compound	symmetry	system	method	conduction band minimum below the vacuum level [eV]
Mg$_{2}$Cd$_{2}$Se$_{3}$Te	P3m1, no. 156	(11$\bar{2}$0) slab, 11.0-Å-thick slab	HSE06@PBE	3.86